DFT results

polar Pca2₁ phase of ZrO2 with 6.25 cat.% Gd and compensating vacancies on 1.56% of O sites, (001) layer under equibiaxial strain of -1%, one Zr30Gd2O63 special quasi-random cell, domain-wall-free switching through Pbcm with oxygen displaced across the cation layers by HSE06 on r2SCAN+rVV10 geometries (remark: 4f levels left out) => computed band gap (at the transition state) 4.64 eV
t-Hf0.5Zr0.5O2:Sr (P42/nmc) with 3.12% Sr on the cation sublattice and 1.56% charge-compensating V_O on the O sublattice, polar-phase (001) in-plane lattice, ε_∥ = 0%, this phase in its lowest-energy epitaxial orientation, single quasirandom Zr16Hf15SrO63 supercell by DFT (LDA) (remark: not checked against measurements; the tetragonal cell is distorted, and is tetragonal only on average) => computed band gap (counting any defect levels) 3.97 eV
rock salt AlN with Zn on 16.7% of the cation sites and V on 8.33% of the cation sites, stress-free, one quasi-random Al36Zn8V4N48 cell by DFT (r2SCAN) (remark: the same calculation in HSE06 missed its lab check) => computed band gap (counting any defect levels) 0.65 eV
polar Pca2₁ phase of HfO2 with 12.5 cat.% Dy and compensating vacancies on 3.12% of O sites, no applied stress, one SQS realization with cell contents Hf28Dy4O62 by DFT (LDA) (remark: not checked against measurements; 4f levels left out) => computed band gap (counting any defect levels) 3.82 eV